DFT results

formula  space group  system  theory  remark  result
PtPd3Bi8  #148  neutral native bismuth interstitial (Bi_i), 24-atom supercell, referenced to the pure elements  optPBE-vdW  doubtful: it includes the strain energy of another functional's geometry  energy of formation 2.09 eV
Pd2Au3In8  #65  -  DFT (PBEsol)  -  D(E) averaged from about 0.4 eV below to about 0.4 eV above EF 0.354 states/eV per atom
monoclinic scandium oxyfluoride  #14  (0 1 0)-oriented surface, 5.1 Å thick layer  hybrid DFT (HSE06)  -  calculated band gap Eg 3.52 eV
RhAg3Zn4  P4/mmm  -  DFT (PBEsol)  -  enthalpy of formation -0.16 eV per atom
La2Ir4GaSi3  #21  calcium-on-lanthanum substitution (CaLa), 1 in every 6 substituted  rev-vdW-DF2  doubtful: it includes the strain energy of another functional's geometry  ΔE_sub 0.65 eV
NaLi5Te2F2  #139  -  hybrid DFT (HSE06)  -  enthalpy of formation -1.82 eV per atom
Ba3La4O9  R3  Sc substituting for La (site 4 of 4), 1 in 8  DFT (PBEsol)  -  ΔE_sub -0.97 eV
Hf4GaGeC2  #187  chlorine-on-carbon substitution (ClC), 1 in every 8 substituted  DFT (PBEsol)  -  ΔE_sub 2.09 eV